Simulation summary

Sc2GeN in #194; DFT (r2SCAN); formation enthalpy: -1.44 eV/atom
Ba3Au4In2Ga2 in P-3m1; DFT (r2SCAN); formation enthalpy: -0.60 eV/atom
RbCuPS4 in #140; r2SCAN+rVV10; formation enthalpy: -0.65 eV/atom
CsNa(SH)2 in #87; DFT (r2SCAN); formation enthalpy: -0.86 eV/atom
Y8ZnGe3Te4 in R-3m; r2SCAN+rVV10; formation enthalpy: -1.28 eV/atom
AgPuS2 in #11; DFT (r2SCAN); formation enthalpy: -1.37 eV/atom
Ca5Pt2Sn in #140; DFT (r2SCAN); formation enthalpy: -0.87 eV/atom
YPdPtZn in #160; DFT (r2SCAN); formation enthalpy: -0.89 eV/atom
Rb5SrBr6 in #12; r2SCAN+rVV10; formation enthalpy: -1.90 eV/atom
TlHgPuCl6 in P-31c; r2SCAN+U; formation enthalpy: -1.58 eV/atom
Rb2InVBr6 in I4/m; r2SCAN+U+rVV10; formation enthalpy: -1.38 eV/atom
La2ZnP4 in P-4m2; DFT (r2SCAN); formation enthalpy: -1.02 eV/atom
TaNiIrZn in #119; DFT (r2SCAN); formation enthalpy: -0.46 eV/atom
Li2Ni(PO4)F in #62; r2SCAN+U; formation enthalpy: -2.47 eV/atom
C2HCsN8 in #7; r2SCAN+rVV10; formation enthalpy: 0.01 eV/atom
Cu5Au5Al2 in #12; DFT (r2SCAN); formation enthalpy: -0.18 eV/atom
Mg2Ni3Zn in #166; DFT (r2SCAN); formation enthalpy: -0.21 eV/atom
CoRuO4 in Pnc2; r2SCAN+U; formation enthalpy: -1.12 eV/atom
C13H14BrNO4 in #5; r2SCAN+rVV10; formation enthalpy: -0.18 eV/atom
CeUO5 in #15; DFT (r2SCAN); formation enthalpy: -3.40 eV/atom
C4H6N4O4 in P-1; r2SCAN+rVV10; formation enthalpy: -0.40 eV/atom
LiGdCu2As2 in #164; DFT (r2SCAN); formation enthalpy: -0.81 eV/atom
V2FeRuAs2 in #6; DFT (r2SCAN); formation enthalpy: -0.41 eV/atom
MgMn5Ti(PO4)6 in #1; r2SCAN+U; formation enthalpy: -2.50 eV/atom